Relaxed structures from a DFT study of an adlayer of dmap on Al/Cu-terminated η2-CuAl(001) (axes b < c < a)

They can include metastable forms and reference structures, such as a clean host or a free molecule. Learned potentials proposed many of the starting structures, and made any amorphous part.

A slab (Al60C25Cu55H60N5O5), relaxed in rev-vdW-DF2 with the first 80 atoms held:
210
Lattice="11.861 0 0 -5.7262 10.3872 0 0 0 32.5" pbc="T T F"
Al 3.222 1.439 6
Cu 5.719 1.651 6.026
Al -0.295 3.516 6
Cu 2.202 3.728 6.026
Al 8.048 5.594 6
Cu -1.315 5.806 6.026
Al 4.531 7.671 6
Cu 7.028 7.883 6.026
Al 1.013 9.749 6
Cu 3.511 9.961 6.026
Al 8.217 1.863 6.053
Al 4.699 3.94 6.053
Al 1.182 6.018 6.053
Al -2.335 8.095 6.053
Al 6.008 10.173 6.053
Cu 1.074 1.818 7.314
Cu 9.417 3.895 7.314
Cu 5.9 5.973 7.314
Cu 2.382 8.05 7.314
Cu -1.135 10.128 7.314
Cu 10.333 1.429 7.399
Cu 6.815 3.507 7.399
Cu 3.298 5.584 7.399
Cu -0.219 7.662 7.399
Cu -3.737 9.739 7.399
Al 5.745 1.694 8.638
Al 2.228 3.772 8.638
Al -1.29 5.849 8.638
Al 7.054 7.926 8.638
Al 3.536 10.004 8.638
Al 2.954 0.985 8.86
Al -0.563 3.063 8.86
Al 7.78 5.14 8.86
Al 4.263 7.217 8.86
Al 0.745 9.295 8.86
Al 0.163 0.276 9.083
Al 8.507 2.353 9.083
Al 4.989 4.431 9.083
Al 1.472 6.508 9.083
Al -2.046 8.586 9.083
Cu 7.436 0.541 10.321
Cu 3.919 2.618 10.321
Cu 0.401 4.696 10.321
Cu -3.116 6.773 10.321
Cu 5.227 8.851 10.321
Cu 4.834 0.152 10.406
Cu 1.317 2.229 10.406
Cu -2.201 4.307 10.406
Cu 6.143 6.384 10.406
Cu 2.625 8.462 10.406
Al 9.552 0.107 11.668
Cu 0.189 0.319 11.694
Al 2.686 0.531 11.72
Al 6.035 2.185 11.668
Cu 8.532 2.397 11.694
Al -0.832 2.608 11.72
Al 2.517 4.262 11.668
Cu 5.015 4.474 11.694
Al 7.512 4.686 11.72
Al -1 6.34 11.668
Cu 1.497 6.551 11.694
Al 3.995 6.763 11.72
Al -4.518 8.417 11.668
Cu -2.02 8.629 11.694
Al 0.477 8.841 11.72
Cu 7.404 0.486 12.982
Cu 3.886 2.564 12.982
Cu 0.369 4.641 12.982
Cu -3.148 6.718 12.982
Cu 5.195 8.796 12.982
Cu 4.802 0.097 13.067
Cu 1.284 2.175 13.067
Cu -2.233 4.252 13.067
Cu 6.111 6.33 13.067
Cu 2.593 8.407 13.067
Al 0.214 0.362 14.305
Al 8.557 2.44 14.305
Al 5.04 4.517 14.305
Al 1.523 6.595 14.305
Al -1.995 8.672 14.305
Al 5.819 1.801 14.485
Al 7.168 7.949 14.533
Al 3.539 10.076 14.549
Al 4.265 7.226 14.622
Al -0.557 3.12 14.714
Al 2.188 3.747 14.662
Al 7.786 5.151 14.693
Al -1.289 5.889 14.651
Al 3.028 0.986 14.751
Al 0.758 9.402 14.872
Cu 5.495 9.179 15.881
Cu 10.203 1.383 16.012
Cu 3.224 5.457 15.984
Cu 6.809 3.305 16.083
Cu -0.351 7.58 16.126
Cu -3.863 9.612 16.108
Cu 4.148 3.087 16.171
Cu 0.648 5.17 16.235
Cu 7.731 0.928 16.265
Cu -2.826 7.224 16.283
Al 5.522 5.23 16.909
Al 1.964 7.37 16.883
Al 5.378 1.237 17.124
Cu 8.038 5.192 17.137
Cu 4.366 7.392 17.061
Cu 2.676 1.364 17.186
Cu -0.283 3.137 17.194
Al 0.252 0.705 17.439
Al 6.853 7.6 17.437
Al 3.679 9.782 17.447
Al -1.799 9.292 17.475
Cu 0.801 9.444 17.485
Al 8.848 2.845 17.764
Al 2.23 3.812 17.779
Al -1.395 5.454 17.763
O 5.137 10.32 18.686
H 6.606 4.289 19.053
O -2.165 9.439 19.202
O 2.779 4.451 19.334
H 1.19 6.795 19.368
H 2.735 7.691 19.409
O 8.48 2.384 19.477
H 5.839 2.755 19.485
O -1.232 5.895 19.47
H 4.591 7.408 19.538
N 6.691 7.746 19.562
H 7.936 6.028 19.665
N 1.014 8.889 19.655
H -4.324 9.673 19.704
H 2.783 10.043 19.664
H 0.001 3.528 19.759
H 5.58 5.967 19.766
C 1.731 7.625 19.847
C 6.428 3.597 19.888
H -3.085 7.585 19.864
H 4.892 0.409 20.018
C 5.493 7.023 20.028
C 5.4 9.898 20.043
H 7.066 0.534 20.083
C 7.867 7.029 20.112
C 6.694 9.117 20.149
H 2.291 2.014 20.247
H -0.682 7.796 20.158
C 1.836 9.96 20.214
C -1.301 9.812 20.254
H -1.644 3.436 20.38
C -0.227 8.751 20.449
H 4.552 9.271 20.361
C 7.744 3.102 20.458
C -0.652 3.847 20.592
H 0.197 1.339 20.708
C 2.599 4.099 20.696
H 5.831 4.097 20.656
C -0.697 5.358 20.67
H 10.27 1.304 20.834
H 3.942 2.391 20.78
H 8.338 3.983 20.783
H 0.33 5.742 20.813
C 2.88 2.63 20.946
H 1.822 7.414 20.93
C 11.186 0.717 20.957
H 1.56 4.292 20.993
H 5.407 7.123 21.126
H 7.75 6.933 21.207
H -4.947 9.001 21.229
H 3.211 6.058 21.275
H 2.07 9.775 21.278
H 2.753 0.194 21.414
H 4.51 4.874 21.398
H 6.46 1.687 21.497
H -0.267 3.395 21.515
H 0.07 8.682 21.518
C 3.436 5.03 21.586
H -1.92 6.854 21.587
C -2.099 9.939 21.552
C 7.303 2.349 21.752
C -1.487 5.895 21.891
H -2.452 8.95 21.878
H 11.267 0.403 22.01
H 2.604 2.355 21.976
H -2.345 5.221 22.13
H 6.863 3.155 22.392
H -1.475 10.363 22.356
N 8.245 1.567 22.54
H 9.765 3.008 22.479
H 6.797 0.113 23.046
N 3.156 4.891 23.022
H 0.553 4.447 23.103
N -0.681 6.172 23.086
C 9.21 2.417 23.211
H 4.289 3.125 23.231
H 2.134 6.722 23.221
C 7.525 0.779 23.533
H 3.895 6.827 23.589
H -1.807 7.882 23.589
C 4.167 4.105 23.712
H 5.164 4.606 23.719
C -0.155 4.982 23.747
C 2.985 6.186 23.667
H 9.93 1.805 23.776
H 8.717 3.121 23.925
C -1.464 6.943 24.043
H 8.236 0.158 24.101
H -0.96 4.29 24.076
H 6.971 1.419 24.259
H -2.36 6.387 24.41
H 0.403 5.292 24.642
H 2.772 6.042 24.737
H 3.863 3.939 24.757
H -0.841 7.189 24.917

A slab (Al60C25Cu55H60N5O5), relaxed in rev-vdW-DF2 with the first 80 atoms held:
210
Lattice="11.861 0 0 -5.7262 10.3872 0 0 0 32.5" pbc="T T F"
Al 3.222 1.439 6
Cu 5.719 1.651 6.026
Al -0.295 3.516 6
Cu 2.202 3.728 6.026
Al 8.048 5.594 6
Cu -1.315 5.806 6.026
Al 4.531 7.671 6
Cu 7.028 7.883 6.026
Al 1.013 9.749 6
Cu 3.511 9.961 6.026
Al 8.217 1.863 6.053
Al 4.699 3.94 6.053
Al 1.182 6.018 6.053
Al -2.335 8.095 6.053
Al 6.008 10.173 6.053
Cu 1.074 1.818 7.314
Cu 9.417 3.895 7.314
Cu 5.9 5.973 7.314
Cu 2.382 8.05 7.314
Cu -1.135 10.128 7.314
Cu 10.333 1.429 7.399
Cu 6.815 3.507 7.399
Cu 3.298 5.584 7.399
Cu -0.219 7.662 7.399
Cu -3.737 9.739 7.399
Al 5.745 1.694 8.638
Al 2.228 3.772 8.638
Al -1.29 5.849 8.638
Al 7.054 7.926 8.638
Al 3.536 10.004 8.638
Al 2.954 0.985 8.86
Al -0.563 3.063 8.86
Al 7.78 5.14 8.86
Al 4.263 7.217 8.86
Al 0.745 9.295 8.86
Al 0.163 0.276 9.083
Al 8.507 2.353 9.083
Al 4.989 4.431 9.083
Al 1.472 6.508 9.083
Al -2.046 8.586 9.083
Cu 7.436 0.541 10.321
Cu 3.919 2.618 10.321
Cu 0.401 4.696 10.321
Cu -3.116 6.773 10.321
Cu 5.227 8.851 10.321
Cu 4.834 0.152 10.406
Cu 1.317 2.229 10.406
Cu -2.201 4.307 10.406
Cu 6.143 6.384 10.406
Cu 2.625 8.462 10.406
Al 9.552 0.107 11.668
Cu 0.189 0.319 11.694
Al 2.686 0.531 11.72
Al 6.035 2.185 11.668
Cu 8.532 2.397 11.694
Al -0.832 2.608 11.72
Al 2.517 4.262 11.668
Cu 5.015 4.474 11.694
Al 7.512 4.686 11.72
Al -1 6.34 11.668
Cu 1.497 6.551 11.694
Al 3.995 6.763 11.72
Al -4.518 8.417 11.668
Cu -2.02 8.629 11.694
Al 0.477 8.841 11.72
Cu 7.404 0.486 12.982
Cu 3.886 2.564 12.982
Cu 0.369 4.641 12.982
Cu -3.148 6.718 12.982
Cu 5.195 8.796 12.982
Cu 4.802 0.097 13.067
Cu 1.284 2.175 13.067
Cu -2.233 4.252 13.067
Cu 6.111 6.33 13.067
Cu 2.593 8.407 13.067
Al 0.214 0.362 14.305
Al 8.557 2.44 14.305
Al 5.04 4.517 14.305
Al 1.523 6.595 14.305
Al -1.995 8.672 14.305
Al 5.82 1.803 14.473
Al 7.17 7.945 14.525
Al 3.552 10.093 14.535
Al -1.278 5.894 14.646
Al 4.263 7.221 14.62
Al 3.037 0.978 14.744
Al -0.569 3.139 14.738
Al 2.15 3.715 14.732
Al 7.789 5.156 14.69
Al 0.759 9.397 14.854
Cu 5.49 9.16 15.863
Cu 10.201 1.412 16.036
Cu 3.235 5.457 16.007
Cu 6.803 3.309 16.064
Cu -0.357 7.583 16.117
Cu -3.866 9.607 16.102
Cu 7.721 0.931 16.243
Cu 4.161 3.091 16.161
Cu 0.67 5.202 16.304
Cu -2.831 7.223 16.271
Al 5.545 5.233 16.9
Al 1.967 7.394 16.863
Al 5.349 1.237 17.1
Cu 2.523 1.473 17.114
Cu 8.063 5.178 17.136
Cu 4.371 7.388 17.062
Cu 0.092 3.012 17.152
Al 0.201 0.587 17.445
Al 6.861 7.584 17.445
Cu 0.76 9.451 17.442
Al 3.651 9.777 17.402
Al -1.829 9.305 17.479
Al -1.389 5.45 17.748
Al 8.796 2.842 17.753
Al 2.427 3.909 17.893
O 5.068 10.29 18.698
H 6.473 4.125 18.992
O -2.211 9.437 19.201
H 2.81 7.947 19.33
O 8.44 2.388 19.459
O -1.194 5.842 19.485
H 1.373 6.911 19.531
H 4.605 7.179 19.526
H 2.641 10.335 19.529
H 5.737 2.636 19.587
H -0.566 3.167 19.596
O 3.039 4.216 19.552
N 6.688 7.671 19.562
N 1.001 8.999 19.584
H 8.004 6.011 19.674
H 1.364 2.12 19.848
H 5.695 5.817 19.752
H -4.443 9.642 19.756
H 6.836 0.679 19.914
C 6.332 3.514 19.895
H -3.07 7.601 19.86
C 1.855 7.843 19.859
H 0.671 5.162 20.005
C 5.534 6.861 20.014
C 5.258 9.741 20.023
H 4.765 0.42 20.112
H 3.028 1.596 20.137
C 7.905 7.014 20.112
H -0.629 7.796 20.143
C 1.709 10.173 20.084
H 4.436 9.03 20.191
C 6.594 9.031 20.165
C -1.357 9.778 20.272
C 7.688 3.089 20.436
C -0.365 5.163 20.409
C -0.216 8.783 20.397
C -0.768 3.707 20.54
C 2.196 2.176 20.561
H 5.755 4.085 20.634
H -1.837 3.604 20.729
H 8.237 4.014 20.709
C 2.626 3.615 20.775
H 9.991 1.065 20.863
H 2.061 7.796 20.945
C 10.87 0.445 21.068
H -0.095 1.076 21.071
H 5.442 6.935 21.111
H 1.76 4.176 21.163
H 7.802 6.93 21.207
H 6.788 8.91 21.248
H 1.964 10.06 21.152
H -0.209 3.21 21.345
H 2.854 6.066 21.427
H 1.88 1.72 21.51
H 0.119 8.758 21.454
H -3.086 10.244 21.518
H 6.412 1.76 21.577
C -2.125 9.732 21.599
H 4.437 2.858 21.737
H 0.583 6.61 21.719
C 7.306 2.369 21.779
C -0.199 5.849 21.803
C 3.637 3.588 21.942
H -2.296 8.684 21.885
H -2.767 5.061 22.024
H 5.029 10.383 22.068
H 6.956 3.212 22.418
N 4.256 4.844 22.359
C 3.3 5.932 22.417
H -1.542 10.221 22.397
H 0.222 5.065 22.48
N -1.318 6.519 22.462
N 8.203 1.513 22.553
H 9.846 2.825 22.59
H 3.813 6.865 22.703
H 3.041 3.168 22.791
C -2.374 5.619 22.881
H 6.664 0.13 22.981
H 2.488 5.752 23.159
C 9.222 2.249 23.278
H -3.202 6.196 23.326
H -0.036 7.943 23.357
C 7.428 0.725 23.504
H 5.582 3.832 23.647
H -2.017 4.895 23.646
C -0.82 7.225 23.637
C 4.896 4.688 23.657
H 9.871 1.546 23.823
H 5.472 5.594 23.904
H 8.095 0.036 24.045
H 8.776 2.95 24.022
H -1.642 7.778 24.117
H 6.907 1.359 24.259
H -0.389 6.525 24.392
H 4.151 4.517 24.47

A slab (Al60C25Cu55H60N5O5), relaxed in rev-vdW-DF2 with the first 80 atoms held:
210
Lattice="11.861 0 0 -5.7262 10.3872 0 0 0 32.5" pbc="T T F"
Al 3.222 1.439 6
Cu 5.719 1.651 6.026
Al -0.295 3.516 6
Cu 2.202 3.728 6.026
Al 8.048 5.594 6
Cu -1.315 5.806 6.026
Al 4.531 7.671 6
Cu 7.028 7.883 6.026
Al 1.013 9.749 6
Cu 3.511 9.961 6.026
Al 8.217 1.863 6.053
Al 4.699 3.94 6.053
Al 1.182 6.018 6.053
Al -2.335 8.095 6.053
Al 6.008 10.173 6.053
Cu 1.074 1.818 7.314
Cu 9.417 3.895 7.314
Cu 5.9 5.973 7.314
Cu 2.382 8.05 7.314
Cu -1.135 10.128 7.314
Cu 10.333 1.429 7.399
Cu 6.815 3.507 7.399
Cu 3.298 5.584 7.399
Cu -0.219 7.662 7.399
Cu -3.737 9.739 7.399
Al 5.745 1.694 8.638
Al 2.228 3.772 8.638
Al -1.29 5.849 8.638
Al 7.054 7.926 8.638
Al 3.536 10.004 8.638
Al 2.954 0.985 8.86
Al -0.563 3.063 8.86
Al 7.78 5.14 8.86
Al 4.263 7.217 8.86
Al 0.745 9.295 8.86
Al 0.163 0.276 9.083
Al 8.507 2.353 9.083
Al 4.989 4.431 9.083
Al 1.472 6.508 9.083
Al -2.046 8.586 9.083
Cu 7.436 0.541 10.321
Cu 3.919 2.618 10.321
Cu 0.401 4.696 10.321
Cu -3.116 6.773 10.321
Cu 5.227 8.851 10.321
Cu 4.834 0.152 10.406
Cu 1.317 2.229 10.406
Cu -2.201 4.307 10.406
Cu 6.143 6.384 10.406
Cu 2.625 8.462 10.406
Al 9.552 0.107 11.668
Cu 0.189 0.319 11.694
Al 2.686 0.531 11.72
Al 6.035 2.185 11.668
Cu 8.532 2.397 11.694
Al -0.832 2.608 11.72
Al 2.517 4.262 11.668
Cu 5.015 4.474 11.694
Al 7.512 4.686 11.72
Al -1 6.34 11.668
Cu 1.497 6.551 11.694
Al 3.995 6.763 11.72
Al -4.518 8.417 11.668
Cu -2.02 8.629 11.694
Al 0.477 8.841 11.72
Cu 7.404 0.486 12.982
Cu 3.886 2.564 12.982
Cu 0.369 4.641 12.982
Cu -3.148 6.718 12.982
Cu 5.195 8.796 12.982
Cu 4.802 0.097 13.067
Cu 1.284 2.175 13.067
Cu -2.233 4.252 13.067
Cu 6.111 6.33 13.067
Cu 2.593 8.407 13.067
Al 0.214 0.362 14.305
Al 8.557 2.44 14.305
Al 5.04 4.517 14.305
Al 1.523 6.595 14.305
Al -1.995 8.672 14.305
Al 5.814 1.805 14.475
Al 7.169 7.949 14.535
Al 3.546 10.07 14.543
Al 4.262 7.224 14.632
Al 3.022 0.986 14.744
Al -0.55 3.119 14.707
Al 2.187 3.758 14.66
Al 7.789 5.154 14.686
Al -1.287 5.878 14.665
Al 0.758 9.397 14.869
Cu 5.503 9.179 15.888
Cu 10.214 1.376 15.991
Cu 3.219 5.449 16.006
Cu 6.797 3.322 16.062
Cu -0.343 7.58 16.133
Cu -3.862 9.611 16.109
Cu 7.731 0.934 16.229
Cu 4.136 3.088 16.179
Cu 0.643 5.174 16.263
Cu -2.818 7.235 16.28
Al 5.512 5.227 16.928
Al 1.963 7.356 16.891
Al 5.388 1.228 17.101
Cu 8.011 5.231 17.127
Cu 4.367 7.398 17.074
Cu 2.733 1.312 17.188
Cu -0.39 3.185 17.193
Al 0.274 0.757 17.436
Al 6.858 7.592 17.443
Al 3.692 9.799 17.439
Al -1.772 9.286 17.46
Cu 0.853 9.452 17.484
Al 8.857 2.912 17.653
Al 2.137 3.714 17.785
Al -1.419 5.514 17.823
O 5.161 10.341 18.678
H 6.202 3.912 19.016
O -2.131 9.421 19.183
O 8.479 2.454 19.329
O 2.644 4.334 19.358
H 2.866 7.861 19.386
H 1.402 6.85 19.511
H 5.853 2.291 19.614
O -1.29 5.875 19.57
H 4.677 7.223 19.585
N 6.754 7.709 19.557
H 8.05 6.04 19.672
N 1.085 8.948 19.663
H -4.319 9.656 19.688
H 2.758 10.25 19.715
H -0.963 3.227 19.827
H 5.779 5.862 19.839
H -2.999 7.625 19.799
C 6.278 3.267 19.902
C 1.901 7.751 19.898
H 4.883 0.397 20.036
C 5.402 9.844 20.012
H 6.945 0.605 20.09
H 0.544 5.156 20.099
C 5.615 6.92 20.067
C -3.884 7.054 20.087
C 6.71 9.083 20.131
H -0.592 7.778 20.153
C -1.276 9.783 20.247
C 1.802 10.084 20.23
H 2.272 1.863 20.299
C 7.722 3.108 20.334
H 4.556 9.186 20.27
C -0.169 8.753 20.427
H 8.146 4.116 20.524
C -0.471 5.215 20.531
H 3.969 2.288 20.566
H 5.658 3.682 20.704
C 2.582 3.95 20.722
H 10.323 1.289 20.781
C -0.92 3.785 20.774
H 0.23 1.187 20.884
C 2.947 2.49 20.903
H 3.592 5.81 20.938
C 11.158 0.615 20.994
H 2.085 7.618 20.983
H 1.554 4.074 21.093
H 5.548 7.047 21.164
H 7.906 7.003 21.185
H -4.932 8.979 21.211
H -1.901 3.737 21.258
H 1.993 9.917 21.312
H 2.737 0.028 21.432
H -0.208 3.277 21.441
H 0.119 8.721 21.494
H 8.637 1.621 21.601
C 3.434 4.925 21.565
C -2.067 9.841 21.556
C 7.801 2.325 21.678
H 6.873 1.719 21.817
H 4.432 4.485 21.783
H 0.605 6.62 21.804
C -0.246 5.941 21.896
H -2.309 8.818 21.881
H 11.092 0.254 22.034
H 2.863 2.185 21.957
H -2.853 5.35 22.108
H -1.463 10.32 22.345
H 6.64 4.653 22.435
N -1.31 6.703 22.544
H 0.109 5.148 22.594
H 3.678 7.291 22.709
N 2.808 5.381 22.807
N 8.028 3.13 22.871
C -2.418 5.873 22.963
C 6.87 3.927 23.228
H 1.873 3.57 23.341
H 5.96 3.3 23.394
H -3.197 6.498 23.432
C 3.58 6.45 23.415
H 0.077 8.032 23.429
H 9.357 1.747 23.722
H -2.106 5.096 23.7
H 4.608 6.135 23.716
C -0.761 7.378 23.713
C 2.568 4.311 23.76
C 8.436 2.288 23.983
H 3.503 3.78 24.06
H 7.071 4.489 24.152
H -1.539 7.994 24.189
H 7.658 1.537 24.261
H 3.062 6.817 24.314
H -0.382 6.652 24.473
H 2.104 4.727 24.667
H 8.637 2.911 24.867

A slab (Al60Cu55), relaxed in rev-vdW-DF2 with the first 80 atoms held:
115
Lattice="11.861 0 0 -5.7262 10.3872 0 0 0 32.5" pbc="T T F"
Al 3.222 1.439 6
Cu 5.719 1.651 6.026
Al -0.295 3.516 6
Cu 2.202 3.728 6.026
Al 8.048 5.594 6
Cu -1.315 5.806 6.026
Al 4.531 7.671 6
Cu 7.028 7.883 6.026
Al 1.013 9.749 6
Cu 3.511 9.961 6.026
Al 8.217 1.863 6.053
Al 4.699 3.94 6.053
Al 1.182 6.018 6.053
Al -2.335 8.095 6.053
Al 6.008 10.173 6.053
Cu 1.074 1.818 7.314
Cu 9.417 3.895 7.314
Cu 5.9 5.973 7.314
Cu 2.382 8.05 7.314
Cu -1.135 10.128 7.314
Cu 10.333 1.429 7.399
Cu 6.815 3.507 7.399
Cu 3.298 5.584 7.399
Cu -0.219 7.662 7.399
Cu -3.737 9.739 7.399
Al 5.745 1.694 8.638
Al 2.228 3.772 8.638
Al -1.29 5.849 8.638
Al 7.054 7.926 8.638
Al 3.536 10.004 8.638
Al 2.954 0.985 8.86
Al -0.563 3.063 8.86
Al 7.78 5.14 8.86
Al 4.263 7.217 8.86
Al 0.745 9.295 8.86
Al 0.163 0.276 9.083
Al 8.507 2.353 9.083
Al 4.989 4.431 9.083
Al 1.472 6.508 9.083
Al -2.046 8.586 9.083
Cu 7.436 0.541 10.321
Cu 3.919 2.618 10.321
Cu 0.401 4.696 10.321
Cu -3.116 6.773 10.321
Cu 5.227 8.851 10.321
Cu 4.834 0.152 10.406
Cu 1.317 2.229 10.406
Cu -2.201 4.307 10.406
Cu 6.143 6.384 10.406
Cu 2.625 8.462 10.406
Al 9.552 0.107 11.668
Cu 0.189 0.319 11.694
Al 2.686 0.531 11.72
Al 6.035 2.185 11.668
Cu 8.532 2.397 11.694
Al -0.832 2.608 11.72
Al 2.517 4.262 11.668
Cu 5.015 4.474 11.694
Al 7.512 4.686 11.72
Al -1 6.34 11.668
Cu 1.497 6.551 11.694
Al 3.995 6.763 11.72
Al -4.518 8.417 11.668
Cu -2.02 8.629 11.694
Al 0.477 8.841 11.72
Cu 7.404 0.486 12.982
Cu 3.886 2.564 12.982
Cu 0.369 4.641 12.982
Cu -3.148 6.718 12.982
Cu 5.195 8.796 12.982
Cu 4.802 0.097 13.067
Cu 1.284 2.175 13.067
Cu -2.233 4.252 13.067
Cu 6.111 6.33 13.067
Cu 2.593 8.407 13.067
Al 0.214 0.362 14.305
Al 8.557 2.44 14.305
Al 5.04 4.517 14.305
Al 1.523 6.595 14.305
Al -1.995 8.672 14.305
Al 5.785 1.761 14.534
Al 2.267 3.839 14.534
Al -1.25 5.916 14.534
Al 7.093 7.993 14.535
Al 3.576 10.071 14.534
Al 2.986 1.04 14.761
Al -0.531 3.117 14.76
Al 7.813 5.194 14.761
Al 4.294 7.272 14.761
Al 0.778 9.35 14.761
Cu 10.254 1.295 16.075
Cu 6.736 3.373 16.075
Cu 3.219 5.45 16.075
Cu -0.299 7.528 16.075
Cu -3.816 9.605 16.075
Cu 7.698 0.986 16.184
Cu 4.181 3.063 16.184
Cu 0.664 5.14 16.184
Cu -2.854 7.217 16.184
Cu 5.49 9.295 16.184
Al 0.593 1.003 17.123
Al 8.936 3.08 17.122
Al 5.419 5.158 17.122
Al 1.901 7.235 17.123
Al -1.616 9.312 17.123
Cu 3.051 1.149 17.268
Al 5.522 1.316 17.314
Cu -0.466 3.226 17.267
Al 2.005 3.393 17.313
Cu 7.877 5.304 17.269
Al -1.513 5.47 17.314
Cu 4.36 7.381 17.269
Al 6.83 7.548 17.315
Cu 0.842 9.459 17.268
Al 3.312 9.625 17.313
